Simulation summary

Compound, Space group, Functional, Result
Zr₄CoNi₃, Pmm2, DFT (r2SCAN), E_f -0.4 eV/atom
Mg3In3Sn2, Pmmm, DFT (r2SCAN), unscreened plasma energy of the conduction electrons 7.91 eV; minimum Drude plasma frequency over polarization directions 7.35 eV; lowest plasmon frequency 11.98 eV; LSPR quality factor −ε′/ε″ (λ = 633 nm) 1.1; solar energy absorption of an opaque layer 17 %; daylight transmittance of a 10 nm film 14 %
AcPtSn₂, Cmcm, DFT (r2SCAN), plasma frequency ωp 4.15 eV; rms band velocity at the Fermi level 6.89 ×10⁵ m/s; product of resistivity and mean free path 20.5 ×10⁻¹⁶ Ω m²; minimum plasma frequency 2.81 eV; maximum plasma frequency 4.77 eV; product of resistivity and electron mean free path along the most favourable axis 16.2 ×10⁻¹⁶ Ω m²
Ba₃Mg₂As₄, C2/m, r²SCAN+rVV10, bulk elastic modulus 44 GPa
Ag(O₂)F, C222₁, DFT (r2SCAN), elastic stiffness constant C44 4.6 GPa; elastic stiffness constant C55 15.0 GPa; elastic stiffness constant C66 1.6 GPa
Rb2U2HfSe6, C2/m, r²SCAN+rVV10, average electron effective mass 0.66 m_e
Y₂CoCrO₆, P2₁/c, r²SCAN+U, dNN(Co–O) 1.92 angstrom; dNN(Cr–O) 1.97 angstrom; dNN(Y–O) 2.23 angstrom
MnRuSi₂, Pmma, DFT (r2SCAN), average partial charge on manganese by Bader partitioning -0.07 e; average partial charge on ruthenium by Bader partitioning -0.91 e; average partial charge on silicon by Bader partitioning 0.49 e
NiPd₅Au₆, Immm, DFT (r2SCAN), maximum integrated spin magnetization within an atomic sphere 1.10 Bohr magnetons
Co₂ClF₃, C2/m, r²SCAN+U+rVV10, hole effective mass along b 0.56 m_e
TiRuTe, F-43m, DFT (r2SCAN), E_f -0.7 eV/atom
Ca₃Ni₂V₃O₁₂, I-42d, r²SCAN+U, Ni local moment 1.67 Bohr magnetons